Calculated properties

Task: estimate the r²SCAN+rVV10 result for K4Pu3ZrS8 in R-3m.
Answer: principal component of the electric field gradient at the zirconium site -0.45 ×10²¹ V/m², asymmetry parameter of the electric field gradient at Zr 0.00, Zr quadrupolar coupling constant C_Q (absolute value) 1.91 MHz and Zr NQR frequency ν_NQR (highest line) 0.573 MHz

Q: What does r²SCAN+rVV10 give for C₈H₁₀ClN₃O₂ in P1̄?
A: The principal component of the electric field gradient at the chlorine site is -1.62 ×10²¹ V/m², the asymmetry parameter of the electric field gradient at Cl is 0.04, the Cl quadrupolar coupling constant C_Q (absolute value) is 3.19 MHz and the Cl NQR frequency ν_NQR (highest line) is 1.60 MHz.

Q: What does r2SCAN give for DyTi₂Ga₄ intermetallic in I4/mmm?
A: The principal component of the electric field gradient at the titanium site is -2.41 ×10²¹ V/m², the asymmetry parameter of the electric field gradient at Ti is 0.00, the Ti quadrupolar coupling constant C_Q (absolute value) is 14.4 MHz, the Ti NQR frequency ν_NQR (highest line) is 3.09 MHz, the principal component of the electric field gradient at the gallium site is -6.46 ×10²¹ V/m² and the asymmetry parameter of the electric field gradient at Ga is 0.39.

Q: What does r2SCAN give for LaMg₂Pd₂Ga₂ intermetallic in R3̄m?
A: The principal component of the electric field gradient at the gallium site is 11.7 ×10²¹ V/m², the asymmetry parameter of the electric field gradient at Ga is 0.00, the Ga quadrupolar coupling constant C_Q (absolute value) is 48.5 MHz and the Ga NQR frequency ν_NQR (highest line) is 24.3 MHz.

Task: estimate the r²SCAN+rVV10 result for Sr2PdSb in P21/m.
Answer: principal component of the electric field gradient at the palladium site 13.9 ×10²¹ V/m², asymmetry parameter of the electric field gradient at Pd 0.78, Pd quadrupolar coupling constant C_Q (absolute value) 221 MHz, Pd NQR frequency ν_NQR (highest line) 60.8 MHz, principal component of the electric field gradient at the antimony site -7.40 ×10²¹ V/m² and asymmetry parameter of the electric field gradient at Sb 0.12

Q: What does r²SCAN+rVV10 give for LiTl₂AsBr₆ in R3̄?
A: The principal component of the electric field gradient at the arsenic site is -0.038 ×10²¹ V/m², the asymmetry parameter of the electric field gradient at As is 0.00, the As quadrupolar coupling constant C_Q (absolute value) is 0.284 MHz, the As NQR frequency ν_NQR (highest line) is 0.142 MHz, the principal component of the electric field gradient at the bromine site is 29.0 ×10²¹ V/m² and the asymmetry parameter of the electric field gradient at Br is 0.03.

Task: estimate the r²SCAN+rVV10 result for RbAcSiSe₄ in P2₁/m.
Answer: principal component of the electric field gradient at the silicon site -1.04 ×10²¹ V/m² and asymmetry parameter of the electric field gradient at Si 0.93

Q: What does r2SCAN give for MoAl₂ intermetallic in Cmcm?
A: The principal component of the electric field gradient at the molybdenum site is -9.66 ×10²¹ V/m², the asymmetry parameter of the electric field gradient at Mo is 0.68, the Mo quadrupolar coupling constant C_Q (absolute value) is 5.14 MHz and the Mo NQR frequency ν_NQR (highest line) is 1.43 MHz.

Q: What does r2SCAN give for Zr2Ta3Ge4 in P21/c?
A: The principal component of the electric field gradient at the zirconium site is 3.11 ×10²¹ V/m², the asymmetry parameter of the electric field gradient at Zr is 0.37, the Zr quadrupolar coupling constant C_Q (absolute value) is 13.3 MHz and the Zr NQR frequency ν_NQR (highest line) is 3.87 MHz.

Q: What does r2SCAN give for La₂CoNi intermetallic in P2₁/m?
A: The principal component of the electric field gradient at the cobalt site is 1.42 ×10²¹ V/m², the asymmetry parameter of the electric field gradient at Co is 0.06, the Co quadrupolar coupling constant C_Q (absolute value) is 14.4 MHz, the Co NQR frequency ν_NQR (highest line) is 3.08 MHz, the principal component of the electric field gradient at the nickel site is 2.52 ×10²¹ V/m² and the asymmetry parameter of the electric field gradient at Ni is 0.80.

Q: What does r2SCAN give for TlSCN in Pbcm?
A: The principal component of the electric field gradient at the thallium site is -2.86 ×10²¹ V/m², the asymmetry parameter of the electric field gradient at Tl is 0.77, the principal component of the electric field gradient at the carbon site is -3.37 ×10²¹ V/m², the asymmetry parameter of the electric field gradient at C is 0.00, the principal component of the electric field gradient at the nitrogen site is -4.87 ×10²¹ V/m² and the asymmetry parameter of the electric field gradient at N is 0.06.

Task: estimate the r²SCAN+rVV10 result for Cs₂Rb₂ZnBi₂ intermetallic in R3̄m.
Answer: principal component of the electric field gradient at the bismuth site 26.3 ×10²¹ V/m², asymmetry parameter of the electric field gradient at Bi 0.00, Bi quadrupolar coupling constant C_Q (absolute value) 268 MHz and Bi NQR frequency ν_NQR (highest line) 44.7 MHz

Task: estimate the r2SCAN result for ZnSiO3 in Ibam.
Answer: principal component of the electric field gradient at the zinc site 6.56 ×10²¹ V/m², asymmetry parameter of the electric field gradient at Zn 0.36, Zn quadrupolar coupling constant C_Q (absolute value) 19.4 MHz, Zn NQR frequency ν_NQR (highest line) 5.67 MHz, principal component of the electric field gradient at the silicon site -1.74 ×10²¹ V/m² and asymmetry parameter of the electric field gradient at Si 0.54

Task: estimate the r2SCAN result for LaYNi3 in Cmcm.
Answer: principal component of the electric field gradient at the lanthanum site -7.39 ×10²¹ V/m², asymmetry parameter of the electric field gradient at La 0.03, La quadrupolar coupling constant C_Q (absolute value) 36.8 MHz, La NQR frequency ν_NQR (highest line) 7.89 MHz, principal component of the electric field gradient at the yttrium site -3.63 ×10²¹ V/m² and asymmetry parameter of the electric field gradient at Y 0.34

Q: What does r2SCAN give for CaLaY₂Co intermetallic in P4/mmm?
A: The principal component of the electric field gradient at the calcium site is 0.12 ×10²¹ V/m², the asymmetry parameter of the electric field gradient at Ca is 0.00, the Ca quadrupolar coupling constant C_Q (absolute value) is 0.119 MHz, the Ca NQR frequency ν_NQR (highest line) is 0.026 MHz, the principal component of the electric field gradient at the lanthanum site is 3.75 ×10²¹ V/m² and the asymmetry parameter of the electric field gradient at La is 0.00.

Q: What does r²SCAN+rVV10 give for Y₈Sn₃Te₄S in R3̄m?
A: The principal component of the electric field gradient at the tin site is 0.88 ×10²¹ V/m², the asymmetry parameter of the electric field gradient at Sn is 0.66, the principal component of the electric field gradient at the sulfur site is 1.04 ×10²¹ V/m², the asymmetry parameter of the electric field gradient at S is 0.00, the S quadrupolar coupling constant C_Q (absolute value) is 1.75 MHz and the S NQR frequency ν_NQR (highest line) is 0.874 MHz.